Simulation summary

Compound & Space group & System & Functional & Result \\
\hline
monoclinic HfO2 & P21/c & interstitial H next to interstitial O & PBE0 & metastable (+2/+1) defect level above the top of the valence band 0.94 eV \\
Hf$_2$CrNa$_2$S$_6$ & C2/m, No. 12 & - & r2SCAN with spin–orbit coupling & orbital contribution to the Cr magnetic moment with spins oriented along [1 0 0.55] -0.025 Bohr magnetons; orbital contribution to the Hf magnetic moment with spins oriented along [1 0 0.55] -0.004 Bohr magnetons; m$_{orb}$(Cr) for M ∥ b -0.021 Bohr magnetons \\
MnRu$_2$Ge & P4/mmm, No. 123 & - & r2SCAN with spin–orbit coupling & Ru orbital magnetic moment (spin quantization axis along c) 0.027 Bohr magnetons; Mn orbital magnetic moment (spin quantization axis along c) 0.030 Bohr magnetons; ruthenium orbital moment m$_{orb}$ for S ∥ a 0.017 Bohr magnetons; manganese orbital moment m$_{orb}$ for S ∥ a 0.024 Bohr magnetons \\
VFe$_2$S$_3$ & P2$_1$/m, No. 11 & - & r²SCAN & T$_N$ 482 K; smallest spin wave velocity 1.6 km s⁻¹ \\